Computed values

CrO2·H2O (space group P1) by DFT (r2SCAN) → ρ 2.97 g/cm3, decomposition energy ΔEd (compound minus competing phases) 68 meV/atom, E_coh 4.33 eV per atom